{"compound": "Pt2In3", "space_group": "P-3m1", "system": "-1% uniaxial strain along [11-20]", "method": "r²SCAN", "density of states N(E) averaged over approximately E_F ± 0.2 eV [states/eV per atom]": 0.223, "applied uniaxial stress (σ > 0 for tension) [GPa]": -0.951}
{"compound": "LiLa2FeO6", "space_group": "R-3", "method": "mBJ", "remark": "not the ground state", "magnetic moment per atom [μB/atom]": 0.30}
{"compound": "In2SSe2", "space_group": "P-3m1", "method": "HSE06+D3(BJ)", "computed smallest direct gap [eV]": 1.485}
{"compound": "Lu2Mo2C3", "space_group": "C2/m", "system": "-0.75% isotropic strain within the (001) plane", "method": "r²SCAN", "reflectance (589 nm) [%]": 44.70, "index of refraction n for 589 nm light": 3.221, "589 nm extinction coefficient": 2.341, "index of refraction n for 193 nm light": 2.120, "193 nm extinction coefficient": 2.038}